DFT-PBEsol predicts that a substitutional C impurity at the N site (next to 6 Sc) in LuN3Sc2 (#164) (16.7% C) has a density of states N(E) averaged over approximately E_F ± 0.4 eV of 0.175 states/eV per atom.